Computed values

Task: estimate the DFT (r2SCAN) result for Co2NbGe2 (I4/mmm).
Answer: B_0 194 GPa

Task: estimate the r2SCAN0 result for ordered CrSn0.5Si1.5 (No. 5) (remark: doubtful).
Answer: calculated E_g 1.1 eV

Q: What does OFR2 give for ordered CaGa2Sn0.5Ge0.5 (No. 65) (remark: doubtful: it includes the strain energy of another functional's geometry)?
A: The excess enthalpy over a mechanical mixture of P4/mmm CaGa2Sn and P4/mmm CaGa2Ge is 5.323 meV atom⁻¹.

Task: estimate the r2SCAN-L result for ZrPdNiSn (No. 216).
Answer: average DOS within approximately ±0.2 eV of the Fermi level 0.508 states/eV per atom and mean Fermi speed 4.126 10⁵ m/s